DFT results

compound  symmetry  system  theory  theoretical VBM–CBM gap [eV]
Al4As3Sb  Cm  biaxially strained by +4.5% in the (010) plane  BLYP  0.3